Computed values

| Formula | Case | Theory | Remark | Result |
|---|---|---|---|---|
| the gas-phase ligand exchange RhCl3 + BH3 → RhHCl2 + BH2Cl | - | ωB97X-D3(BJ) | a ground state's spin is unsure | internuclear separation of the reacting Rh–Cl bond in the first reactant 2.16 Å; Mayer bond order of the first reactant's reacting rhodium–chlorine bond 1.09; q(Rh) (Hirshfeld, reactant 1) 0.47 e |
| pre-reactive complex of the abstraction RhCl(PF3)2 + H → Rh(PF3)2 + HCl in the gas phase | total electron spin 1/2 | ωB97X-D3(BJ) | - | Rh–Cl distance (bond broken in the reaction) 2.28 Å; MBO of the Rh–Cl bond that breaks in the reaction 0.91; H–Cl distance (bond formed in the reaction) 3.80 Å; hydrogen-chlorine bond order from Mayer analysis for the bond that the reaction forms 0.06 |
| gas-phase ligand-exchange reaction RhCl(CO)2 + Si2H6 → RhH(CO)2 + SiH3SiH2Cl | - | ωB97X-D3(BJ) | - | internuclear separation of the reacting Rh–Cl bond in the first reactant 2.24 Å; Mayer bond order of the first reactant's reacting rhodium–chlorine bond 0.84; q(Rh) (Hirshfeld, reactant 1) 0.27 e; length of the reacting Si–H bond in the second reactant 1.49 Å; Si-H Mayer BO (reacting bond, reactant 2) 0.95; Hirshfeld charge of the reacting Si atom in the second reactant 0.2 e |
| intermediate species in the vapor-phase ligand exchange of RhCl(PF3)2 with AlI3 producing RhI(PF3)2 and AlClI2 | singlet, both breaking and forming bonds present | ωB97X-D3(BJ) | - | Rh–Cl distance (bond broken in the reaction) 2.47 Å; MBO of the Rh–Cl bond that breaks in the reaction 0.50; Al–I distance (bond broken in the reaction) 2.57 Å; MBO of the Al–I bond that breaks in the reaction 0.70; Rh–I distance (bond formed in the reaction) 2.69 Å; rhodium-iodine bond order from Mayer analysis for the bond that the reaction forms 0.63 |
| reaction intermediate of RhCl(CO)2(g) + SiH2Cl2(g) → Rh(SiHCl2)(CO)2(g) + HCl(g) | 2S+1 = 1, sole reacting bonds present: Rh–Cl (reactant side), Rh–Si (product side) | ωB97X-D3(BJ) | - | Rh–Cl distance (bond broken in the reaction) 2.32 Å; MBO of the Rh–Cl bond that breaks in the reaction 0.92; H–Si distance (bond broken in the reaction) 2.03 Å; MBO of the H–Si bond that breaks in the reaction 0.20; Rh–Si distance (bond formed in the reaction) 2.27 Å; rhodium-silicon bond order from Mayer analysis for the bond that the reaction forms 0.99 |
| gas-phase silylation reaction RhCl(CO)2 + SiH4 → Rh(SiH3)(CO)2 + HCl | - | ωB97X-D3(BJ) | - | internuclear separation of the reacting Rh–Cl bond in the first reactant 2.24 Å; Mayer bond order of the first reactant's reacting rhodium–chlorine bond 0.84; q(Rh) (Hirshfeld, reactant 1) 0.27 e; length of the reacting H–Si bond in the second reactant 1.48 Å; H-Si Mayer BO (reacting bond, reactant 2) 0.96 |
| gas-phase adduct of RhCl(CO)2 with H2O2 preceding protonolysis to Rh(OOH)(CO)2 and HCl | 2S+1 = 1 | ωB97X-D3(BJ) | - | Rh–Cl distance (bond broken in the reaction) 2.32 Å; MBO of the Rh–Cl bond that breaks in the reaction 0.69; H–O distance (bond broken in the reaction) 0.99 Å; MBO of the H–O bond that breaks in the reaction 0.90; Rh–O distance (bond formed in the reaction) 2.17 Å; rhodium-oxygen bond order from Mayer analysis for the bond that the reaction forms 0.32 |
| the reactant complex of the gas-phase silylation RhCl(CO)2 + SiHCl3 → Rh(SiCl3)(CO)2 + HCl | singlet | ωB97X-D3(BJ) | - | Rh–Cl distance (bond broken in the reaction) 2.31 Å; MBO of the Rh–Cl bond that breaks in the reaction 0.69; H–Si distance (bond broken in the reaction) 1.46 Å; MBO of the H–Si bond that breaks in the reaction 0.95; Rh–Si distance (bond formed in the reaction) 3.53 Å; rhodium-silicon bond order from Mayer analysis for the bond that the reaction forms 0.00 |